DFT results

LiSr4Fe3O12 in Im-3m, neutral missing O atom (next to 2 Fe), 40 atoms per supercell
functional: GGA-PBEsol
remark: doubtful
total spin moment per cell: 20.19 Bohr magnetons

Rb2NaAs in P63/mmc
functional: GGA-PBEsol
elastic modulus C44: 9.24 GPa
isotropic Poisson ratio (VRH): 0.247
longitudinal sound speed in the polycrystalline material: 2.893 km s⁻¹
isotropic aggregate V_S: 1.677 km s⁻¹
θ_D from elastic constants: 169.3 K

AuCu3-type YbTl3(111) slab, film thickness 10.9 Å
functional: SevenNet-l3i5 (machine-learned potential)
γ_surf: 0.28 J/m2

Cd4S3Te in Cm, (010) surface, 6.4 Å film
functional: HISS+SOC
calculated E_g: 2.96 eV

VCoGe(100) slab in Pnma, film thickness 11.9 Å
functional: BEEF-vdW
WF: 4.19 eV

BaSn2O3(110) slab in C2/c, film thickness 10.0 Å
functional: HSE
calculated E_g: 1.86 eV

LaScRhSi2 in I-4m2, neutral missing Rh atom, pure-element reservoirs, 25-atom supercell
functional: HSE
remark: doubtful: it includes the strain energy of another functional's geometry
ΔE_f: 2.98 eV

Co2Pt2NiAl, (010) film, thickness: approx. 7 Å, indexing: ordered cell, substitution: Ru for outermost Al
functional: DFT-LDA
near-Fermi-level density of states (DOS, window half-width ≈ 0.2 eV): 1.501 states/eV per atom
spin polarisation near the Fermi level: -43.97 %
max. atomic spin moment m_s: 1.690 Bohr magnetons